Calculated properties

Within HSE06 on r2SCAN+rVV10 geometries, an m-HfO₂ (-111) slab in vacuum (P21/c, 2 cation layers) (surface loading of 4 H₂O for every 44 Å² of each face) (remark: the same calculation in r2SCAN+rVV10 missed its lab check) is found to have a surface energy (mean of both faces, relative to the crystal and free H2O at 0 K) of -0.31 J/m² and an energy change from the bare film (per H2O taken up, negative if favorable) of -0.953 eV.
a free-standing (110) slab of tetragonal (P42/nmc) ZrO₂ with 6 cation layers (indexed to lattice parameters 3.6, 3.6 and 5.2 Å, peroxo groups on both faces, from 2 added O per 26 Å² cell on each) was studied in PBEsol on r2SCAN+rVV10 geometries (remark: not checked against measurements), where its surface energy (mean of both faces, relative to the crystal and free O2 at 0 K) equals 1.65 J/m², its energy relative to the bulk monoclinic (P21/c) phase and free O2 at 0 K equals 533.2 meV per cation, its energy of the crystal that it was cut from relative to the bulk monoclinic (P21/c) phase equals 78.7 meV per cation, its energy change from the bare film (per O added as a peroxide, taking up O2, negative if favorable) equals -0.143 eV and its magnitude of the difference between its faces' vacuum levels equals 0.01 eV.
a free-standing (110) film of 6 cation layers cut from tetragonal (P42/nmc) Hf0.5Zr0.5O2 (indexed on a 3.6 × 3.6 × 5.2 Å cell, Hf and Zr in alternate planes, bare) was studied in PBEsol on r2SCAN+rVV10 geometries (remark: not checked against measurements; it may have no barrier to the lower form; only metastable), where its surface energy (mean of both faces) equals 1.86 J/m², its energy relative to the bulk monoclinic (P21/c) phase equals 614.8 meV per cation and its magnitude of the difference between its faces' vacuum levels equals 0.01 eV.